First-principles data

Q: What does r²SCAN give for polar orthorhombic (Pca21) Hf0.5Zr0.5O2 with Gd on 12.5% of the cation sites and compensating vacancies on 3.12% of the O sites (clamped to the polar phase's (111) plane at 0% biaxial strain, in its own lowest orientation, one quasi-random Hf14Zr14Gd4O62 cell) (remark: not checked against measurements)?
A: The shortest axis of the pseudocubic unit cell is 5.107 Å, the intermediate edge length of the pseudocubic cell is 5.158 Å and the longest edge of the pseudocubic cell is 5.278 Å.